Computed values

formula	space group	system	theory	result
Hf5Cd	P4/mmm	+1% uniaxial strain along [100]	SevenNet-l3i5 (machine-learned potential)	energy relative to the unstrained cell 0.401 meV/atom; uniaxial stress, positive in tension 0.562 GPa
rhombohedral In2 Mg1 O6 Sn1	#146	+0.5% uniaxial strain along [1-100]	AM05	computed smallest direct gap 1.849 eV